Calculations on SbSc/a-HfO$_{2}$ with DFT-r2SCAN (remark: a learned potential made the glass; this method failed a lab check: effective work function on HfO₂) yield an effective metal work function of 3.31 eV.